Computed values

Crystal & Symmetry & Method & Result \\
\hline
Ca2Au & I4/mmm & PBEsol & single-crystal elastic constant C44 16.35 GPa; intraband plasma frequency ωp (isotropic average) 4.979 eV; free-carrier plasma energy in the ab plane 4.952 eV; unscreened plasma frequency along c 5.034 eV; (ρλ)_avg over directions 13.10 10⁻¹⁶ Ω m²; ρλ figure of merit for basal-plane transport 13.06 10⁻¹⁶ Ω m² \\
Zr2N & R-3m & PET-OMAD-S (machine-learned potential) & single-crystal elastic constant C44 16.35 GPa; ν_VRH 0.382; speed of sound (longitudinal, polycrystalline) 5.252 km s⁻¹; aggregate shear-wave velocity VS 2.299 km s⁻¹; Debye temperature from elastic constants 307.1 K \\